Nb3MoO8, 2D sheet by MACE-MPA-0 (machine-learned potential) (remark: doubtful: the cell and its end members may not have kept one structure) => energy of mixing from MoO2 and NbO2 as such sheets 25.80 meV/atom